Be-Zr compound Be5Zr (P6/mmm), neutral vacant Zr site, 54-atom supercell
functional: r²SCAN
density of states within about 0.4 eV of the Fermi level: 0.270 states/eV per atom

nickel ruthenium silicide Ni3RuSi8 (Pm-3m), neutral vacant Ni site, 24-atom supercell
functional: r²SCAN
density of states within about 0.4 eV of the Fermi level: 0.221 states/eV per atom